First-principles data

compound & space group & case & method & mean distance from Al to 6 O neighbours (for the defect's Al) [Å] & net spin moment [μB] \\
\hline
bixbyite In2O3 & Ia-3 & Al on In's site, charge +1, C2 symmetry & r2SCAN & 1.973 & 1 \\